DFT results

With RPBE ΔSCF on r2SCAN+rVV10 geometries, we obtain for a surface Ru atom (bonded to 9 Ru, and to C of the adsorbate; level with the adsorbate-free surface's top heavy atom; one of 2 alike) beside intact adsorbed hexafluorobutadiene on clean Ru(0001) surface (surface coverage 0.99 nm⁻²) (remark: its lab check passed, but had no case like this) a Ru 3d5/2 core-electron binding energy (CEBE) from E_F on a scale anchored to one measured line of 279.66 eV and a Ru 3d5/2 binding energy shift relative to the substrate peak of -0.33 eV. Calculations on SiHCl3 adsorbed on AlN(0001) with NH2 on 3/4 of the top Al atoms and NH3 on the remaining 1/4 (not dissociated, surface concentration 1.00E14 cm-2) with ωB97M-V//r2SCAN+rVV10 (remark: not checked against measurements; the slab has an unscreened polarization field) yield an electronic adsorption energy ΔE_ads, exothermic negative of -0.43 eV. Calculations on a tantalum dopant on an antimony site in tellurantimony (antimony telluride) with DFT-HSE06 (remark: an unsure finite-size correction; spin-orbit coupling matters here, and is left out; a less sure level; less sure for a partly filled d or f shell; a charge may not be stable; this method missed its lab check) yield a charge-state transition level (2+/1+) referenced to the VBM of 0.24 eV, a charge-state transition level (2+/1+) under the CBM of 0.19 eV, a charge-state transition level (1+/0) referenced to the VBM of 0.38 eV and a charge-state transition level (1+/0) under the CBM of 0.05 eV. With r2SCAN+rVV10, we obtain for Co(0001) with a quarter monolayer of I (remark: the added element's arrangement is assumed) a workfunction of 4.54 eV.